compound	symmetry	system	theory	remark	result	experiment
Ga6Se5S	Cm	sheet, 1 layer	PBEsol+D3(BJ)	doubtful	ionization potential 5.70 eV	-
La6Pd9Au3Si2Sb10	C222	two solute atoms near each other	PBEsol	doubtful	E_int of the pair (< 0 for attraction) -0.337 eV	-
Ti3Co2(110) slab	P4/mmm	8.3 Å thick layer	r²SCAN+rVV10	doubtful	DOS within ~0.2 eV of EF 0.705 states/eV per atom; spin polarization P close to the Fermi level 17.45 %; highest spin magnetic moment among all atomic sites 1.345 Bohr magnetons	-
Ta3Al2C(001) slab	P4_132	7.0 Å thick layer	HSE06	-	computed Eg 0.00 eV	-
InAl6Sb7	R3m	neutral antimony vacancy defect (Vac_Sb) (site 6 of 7), 42-site supercell	HSE06	-	computed energy of the lowest unoccupied state relative to the highest occupied state 0.000 eV	-
Ga3AlN2P2	R3m	(11-20) surface, 8.8 Å film	vdW-DF3-opt2	-	CBM depth below vacuum 4.85 eV	-
Hf4InGaN2	P-6m2	(11-20) surface, 4.8 Å film	HSE06	-	computed Eg 0.00 eV	-
YNi2Sb2	P4/nmm	-	r2SCAN	-	a 4.380 Å; c lattice constant 10.00 Å; mass per unit volume 7.787 g/cm³; mean distance to the closest neighbouring atom 2.635 Å; min. internuclear distance 2.457 Å	-
CoPt2Ni(110) slab	Pmm2	8.6 Å thick layer	r²SCAN+rVV10	-	magnetization M 0.96 μ_B/atom	-
Nb2MnSi2	P4/mbm	(100) surface, 6.3 Å film	r2SCAN	not the ground state	workfunction 4.03 eV	-
B19 MoRh	Pmma	(100) surface, 13.1 Å film	PBEsol	-	surface energy γ 2.65 J/m^2	-
ordered InAs0.4Sb0.6	R-3m	-	HSE06	-	computed Eg 0.00 eV	InAs0.4Sb0.6 (alloy, F-43m): optical gap = 0.1 eV (298 K, approximate composition of gap minimum; may be raised by Moss-Burstein shift, optical absorption)